Calculated properties

Hf3TiC2N2 (Pmm2) by MACE-MPA-0 (machine-learned potential) -> K_0 275 GPa
Ga2AuTi (P4/mmm) by BLYP -> mean density of states in a window of roughly ±0.2 eV centred on E_F 0.529 states/eV per atom, Fermi velocity averaged over the Fermi surface 4.375 10⁵ m/s